First-principles data

According to r2SCAN+U, monoclinic BaV10O17 (C2/c) has a calculated density of 5.03 g/cc and an energy above the lowest-energy combination of other phases of -3 meV/atom. According to r2SCAN, NbV2O7 (Pa-3) has a calculated density of 3.05 g/cc, an energy above the lowest-energy combination of other phases of 34 meV/atom and an E_coh per atom of 6.23 eV per atom. At the r2SCAN level, rhombohedral ScHf3Co8 (R3m) shows a calculated density of 10.70 g/cc, an energy above the lowest-energy combination of other phases of 18 meV/atom, an E_coh per atom of 5.35 eV per atom and an electronic DOS g(EF) of 0.62 per eV per atom. At the r2SCAN level, trigonal ScCrTeO6 (P-31c) shows a calculated density of 5.29 g/cc, an energy above the lowest-energy combination of other phases of 21 meV/atom and an E_coh per atom of 5.25 eV per atom. According to r2SCAN+rVV10, monoclinic La5N4H (C2/m) has a calculated density of 6.82 g/cc, an energy above the lowest-energy combination of other phases of 2 meV/atom, an E_coh per atom of 5.69 eV per atom and an electronic DOS g(EF) of 0.32 per eV per atom. According to r2SCAN+rVV10, Cu2MgSiSe3S (Cm) has a calculated density of 4.48 g/cc, an energy above the lowest-energy combination of other phases of 26 meV/atom and an E_coh per atom of 3.94 eV per atom. At the r2SCAN level, orthorhombic Sr2Ga2O5 (Pbca) shows a calculated density of 5.08 g/cc, an energy above the lowest-energy combination of other phases of -1 meV/atom and an E_coh per atom of 5.20 eV per atom. According to r2SCAN, trigonal Y2MgS3 (P-3m1) has a calculated density of 4.10 g/cc, an energy above the lowest-energy combination of other phases of 42 meV/atom, an E_coh per atom of 5.16 eV per atom and an electronic DOS g(EF) of 0.29 per eV per atom. At the r2SCAN level, rhombohedral Zr4TlC3 (R-3m) shows a calculated density of 7.96 g/cc, an energy above the lowest-energy combination of other phases of 8 meV/atom, an E_coh per atom of 6.85 eV per atom and an electronic DOS g(EF) of 0.22 per eV per atom. At the r2SCAN+U level, orthorhombic NiGa2O4 (Imma) shows a calculated density of 6.16 g/cc and an energy above the lowest-energy combination of other phases of 6 meV/atom. At the r2SCAN+rVV10 level, rhombohedral ScInF6 (R-3) shows a calculated density of 4.07 g/cc, an energy above the lowest-energy combination of other phases of 5 meV/atom and an E_coh per atom of 5.05 eV per atom. According to r2SCAN, cubic TiMoTc2 (Fm-3m) has a calculated density of 9.50 g/cc, an energy above the lowest-energy combination of other phases of -51 meV/atom, an E_coh per atom of 6.10 eV per atom and an electronic DOS g(EF) of 0.32 per eV per atom. At the r2SCAN level, tetragonal Tl2AlF5 (P4/mmm) shows a calculated density of 6.06 g/cc, an energy above the lowest-energy combination of other phases of 12 meV/atom and an E_coh per atom of 4.44 eV per atom. At the r2SCAN level, orthorhombic HoFeRu (Imma) shows a calculated density of 10.52 g/cc, an energy above the lowest-energy combination of other phases of 10 meV/atom and an electronic DOS g(EF) of 0.79 per eV per atom. According to r2SCAN+U, CaCuMn2O6 (C2/m) has a calculated density of 4.25 g/cc. At the r2SCAN level, cubic YTaRu2 (Fm-3m) shows a calculated density of 11.36 g/cc, an energy above the lowest-energy combination of other phases of 87 meV/atom, an E_coh per atom of 6.54 eV per atom and an electronic DOS g(EF) of 0.14 per eV per atom. At the r2SCAN level, hexagonal Sc3Fe7B2 (P63/mmc) shows a calculated density of 5.96 g/cc, an energy above the lowest-energy combination of other phases of 49 meV/atom, an E_coh per atom of 5.02 eV per atom and an electronic DOS g(EF) of 0.37 per eV per atom. According to vdW-DF-cx, trigonal Rh7Ir2 (P-31m) has a calculated density of 14.88 g/cc, an energy above the lowest-energy combination of other phases of 2 meV/atom and an electronic DOS g(EF) of 1.11 per eV per atom. According to r2SCAN+rVV10, hexagonal TlScS2 (P63/mmc) has a calculated density of 5.71 g/cc, an energy above the lowest-energy combination of other phases of -30 meV/atom and an E_coh per atom of 4.79 eV per atom. At the r2SCAN+rVV10 level, tetragonal YPd5Al2 (I4/mmm) shows a calculated density of 9.02 g/cc, an energy above the lowest-energy combination of other phases of -38 meV/atom, an E_coh per atom of 5.21 eV per atom and an electronic DOS g(EF) of 0.23 per eV per atom. According to r2SCAN, Hf4CuSi4 (C2/m) has a calculated density of 10.09 g/cc, an energy above the lowest-energy combination of other phases of 10 meV/atom, an E_coh per atom of 6.12 eV per atom and an electronic DOS g(EF) of 0.29 per eV per atom. At the HSE06 level, TbCu3Te3 (R-3) shows a calculated density of 7.15 g/cc and an energy above the lowest-energy combination of other phases of 24 meV/atom. In experiments on TbCu3Te3 (trigonal, P-3), the density is 7.252 g/cm³ (X-ray). At the r2SCAN level, L12 ScGa3 (Pm-3m) shows a calculated density of 6.25 g/cc, an energy above the lowest-energy combination of other phases of -45 meV/atom, an E_coh per atom of 3.65 eV per atom and an electronic DOS g(EF) of 0.43 per eV per atom. According to r2SCAN, tetragonal CsIrP (P4/nmm) has a calculated density of 6.11 g/cc, an energy above the lowest-energy combination of other phases of -1 meV/atom and an electronic DOS g(EF) of 0.48 per eV per atom. At the r2SCAN level, rhombohedral Mg2Al3CrS8 (R-3m) shows a calculated density of 2.76 g/cc, an energy above the lowest-energy combination of other phases of 12 meV/atom and an E_coh per atom of 4.30 eV per atom. According to r2SCAN, orthorhombic YbMgGe (Pnma) has a calculated density of 6.70 g/cc, an energy above the lowest-energy combination of other phases of 10 meV/atom, an E_coh per atom of 3.20 eV per atom and an electronic DOS g(EF) of 0.69 per eV per atom. At the PBEsol level, monoclinic Bi5Cu4S10 (C2/m) shows a calculated density of 6.73 g/cc and an electronic DOS g(EF) of 0.36 per eV per atom. In experiments on it, the density is 6.39 g/cm³ (single crystal, X-ray density, X-ray diffraction). At the r2SCAN+rVV10 level, tetragonal AgGa5Te8 (P-42m) shows a calculated density of 5.71 g/cc, an energy above the lowest-energy combination of other phases of 6 meV/atom and an E_coh per atom of 3.09 eV per atom. According to r2SCAN+rVV10, orthorhombic Li4Ba3As4 (Immm) has a calculated density of 4.66 g/cc, an energy above the lowest-energy combination of other phases of -7 meV/atom and an E_coh per atom of 3.44 eV per atom. According to r2SCAN, trigonal Ti6Sn2N (P-3m1) has a calculated density of 6.15 g/cc, an energy above the lowest-energy combination of other phases of -16 meV/atom, an E_coh per atom of 5.15 eV per atom and an electronic DOS g(EF) of 0.66 per eV per atom. According to r2SCAN, Sr2Ga2S5 (Pbca) has a calculated density of 3.71 g/cc, an energy above the lowest-energy combination of other phases of 7 meV/atom and an E_coh per atom of 4.28 eV per atom. According to r2SCAN, tetragonal NiRhTeO6 (P42nm) has a calculated density of 6.69 g/cc, an energy above the lowest-energy combination of other phases of 6 meV/atom and an E_coh per atom of 4.33 eV per atom.